1. vacancy on the Ga site near the interface of Si3N4 on both polar surfaces of Al0.25Ga0.75N, 3.9-Å depth in Al0.25Ga0.75N relative to interface 2, (000-1) (N-polar) Al0.25Ga0.75N face adjoining Si3N4, bonded to 4 N atoms: HSE06 (remark: one site in one model; this method missed its lab check) +1/0 CTL relative to the Al0.25Ga0.75N VBM 1.12 eV, CTL (+1/0) depth below the Al0.25Ga0.75N CBM 2.60 eV, ε(+1/0) − E_VBM, a-Si3N4 0.69 eV, E_C − E_t (+1/0, a-Si3N4) 3.75 eV
2. interstitial H near SiO2 on polar Al0.25Ga0.75N faces, a-SiO2, 3.6 Å from interface 1 on metal-polar Al0.25Ga0.75N(0001), 1 O neighbours for q = +1, 1 Si neighbours for q = -1: HISS (remark: one site in one model; a metastable level in HSE06; the defect moves or rebonds away from this site; not converged with the cell's size; the same calculation in HSE06 missed its lab check) 0/-1 CTL relative to the Al0.25Ga0.75N VBM 1.98 eV
3. O interstitial near the Al2O3/Al0.25Ga0.75N(0001) interface, 0.5 Å into the Al0.25Ga0.75N from interface 1, the Ga face, (0001), of Al0.25Ga0.75N against Al2O3, bonded to 1 Al + 3 Ga at charge +2, bonded to 1 Al + 2 Ga at charge -2: HSE06 (remark: one site in one model; includes a wider rearrangement of the stack; the defect moves or rebonds away from this site; its depth differs with its charge; this method missed its lab check) 0/-2 CTL relative to the Al0.25Ga0.75N VBM 3.14 eV, CTL (0/-2) depth below the Al0.25Ga0.75N CBM 0.57 eV, ε(0/-2) − E_VBM, a-Al2O3 3.37 eV, E_C − E_t (0/-2, a-Al2O3) 2.07 eV